formula, symmetry, case, method, κ_lat (a axis) [W/(m·K)], κ_L along b [W/(m·K)], lattice part of the thermal conductivity along c [W/(m·K)]
Ta2Ru3Sn2, R3m, at 300 K, DFT (r2SCAN), 10, 10, 10
BaAs2O6, C2/c, at 300 kelvin, DFT (r2SCAN), 3.8, 3.0, 6.0